Calculated properties

With DFT (PBEsol), we obtain for the (001) surface plane of potassium iron chloride KFeCl3 (Pnma, orthorhombic) (21.3 Å slab) a net magnetic moment of 0.80 μB per atom.
With DFT (PBEsol), we obtain for Li-site Pb (PbLi) in lithium hydride LiH (Fm-3m, cubic) (1 of 27 replaced) (remark: doubtful) a net spin moment of the cell of 0.087 μB and a largest spin moment on one atom of 0.011 μB.
With DFT (PBE), we obtain for the (100) surface of Hg2MgSTe2 (Imm2) (8.9 Å film) a calculated smallest direct gap of 0.701 eV.
With PET-OMat-S (machine-learned potential), we obtain for the magnesium zinc oxide MgZn3O4 (Pm-3m, cubic) a volume of 10.1 Å³ per atom.